When the reaction CH2CHNH2* → CHCHNH2* + H* on Si-terminated NiSi2(111) is calculated with harmonic transition-state theory on rev-vdW-DF2 (remark: this method missed its lab check on barriers), the log10 of the forward rate constant in s⁻¹ at 200 °C is 3.1, the log10 of the forward rate constant in s⁻¹ at 300 °C is 5.2, the log10 of the forward rate constant in s⁻¹ at 400 °C is 6.7, the log10 k_b (s⁻¹ per site, unit coverages) at 300 °C is 3.2 and the base-10 logarithm of the reactive sticking coefficient at 300 °C is -4.7. When the reaction Ru(cymene)(tmm)* → Ru(cymene)* + tmm* on Ru(0001) precovered with 10.1 H per nm² (1.59 nm² cell, cymene: p-cymene, tmm: trimethylenemethane) is calculated with RPBE//rev-vdW-DF2 (remark: the search may have missed a lower arrangement of the layer; the path may rise further; any barrier to entering the layer is left out; only an estimate, as no saddle converged; the top lies below the separated reactants or products), the apparent activation energy relative to the gas-phase reactant is 0.59 eV.